Calculations on Al3PAs2 in I-4m2 with DFT (PBE) yield a formation energy of -0.5 eV per atom.
With DFT (PBE), we obtain for Pb2BiTaO6 in Pmm2 (remark: doubtful: it includes the strain energy of another functional's geometry) a formation energy of -1.7 eV per atom.
With DFT (r2SCAN), we obtain for TaHf2 in Fd-3m (remark: doubtful: it includes the strain energy of another functional's geometry) a formation energy of 0.6 eV per atom.
With SCAN, we obtain for MgZnSn2H6 in Amm2 (remark: doubtful: it includes the strain energy of another functional's geometry) a formation energy of 0.3 eV per atom.
With PBE+U, we obtain for Rb3FeTi7O17 in Cm a formation energy of -3.1 eV per atom.
With DFT (PBE), we obtain for CdHg4S5 in I-4m2 a formation energy of -0.2 eV per atom.
Calculations on Sn2HfZrO6 in P4/mmm with DFT (PBEsol) yield a formation energy of -2.4 eV per atom.
Calculations on FeCoNi2B4 in Pm with DFT (PBE) yield a formation energy of -0.3 eV per atom.
Calculations on AgCd2AlTe4 in P1 with MACE-MPA-0 (machine-learned potential) yield a formation energy of -0.4 eV per atom.
With TPSS, we obtain for Sr3Ti2SnO9 in P4/mmm a formation energy of -2.9 eV per atom.
With PBE+D3(BJ), we obtain for BiSbSeTe2 in R3m a formation energy of -0.2 eV per atom.
Calculations on a sheet of GeBi2SeTe3 with DFT (PBEsol) yield a formation energy of -0.2 eV per atom.
Calculations on Eu3CoTa2O9 in P-3m1 with PBE+U yield a formation energy of -3.2 eV per atom.
With r2SCAN+rVV10, we obtain for GeBiSbTe4 in I-4m2 (remark: doubtful: it includes the strain energy of another functional's geometry) a formation energy of 0.0 eV per atom.
Calculations on TiMo3S8 in P-6m2 with r2SCAN+rVV10 yield a formation energy of -1.1 eV per atom.
With DFT (PBEsol), we obtain for CsCl-type CaCd a formation energy of -0.4 eV per atom.